Computed values

| crystal | case | functional | remark | infrared intensity (per cell, field normal to the surface) [km/mol] |
|---|---|---|---|---|
| alpha-cristobalite SiO2 (101) surface carrying 4.9 × 10¹⁴ single silanols/cm² | band of the antisymmetric Ta-O stretch of OH bonded to Ta (mixed with the bend of OH bonded to Ta; one mode per cell) at the reacting site before the step Ta-O-H* + HfCl4 → Ta-O-HfCl3* + HCl (earlier: TaCl5 binds at O-H and loses Cl as HCl, then H2O replaces the grafted group's Cl with OH, releasing HCl (four times)), supercell cross-section 1.6 nm² | GGA-PBEsol | not checked against measurements | 60 |